Calculated properties

PET-OMAD-S (machine-learned potential) gives In5AlN6 in Cm a volume of 15 Å³ per atom.
DFT (PBEsol) gives CaAl2Si2-type BaCd₂As₂ in P-3m1, No. 164 a volume of 27 Å³ per atom.
MACE-MPA-0 (machine-learned potential) predicts that CdZn4S4Se in R3m (-1.2% uniaxial strain along [11-20]) has a volume of 22 Å³ per atom.
DFT (PBEsol) predicts that VRuNb₂O₈ in Immm, No. 71 (remark: doubtful) has a volume of 11 Å³ per atom.